Computed values

BaCu3O4 in Cmmm by PBE0-1/3 (remark: doubtful) -> calculated largest eigenvalue gap in the neighborhood of the Fermi level 4.648 eV, calculated energy of the lowest unoccupied state relative to the highest occupied state 4.648 eV, largest single-site spin moment (m_max) 0.696 Bohr magnetons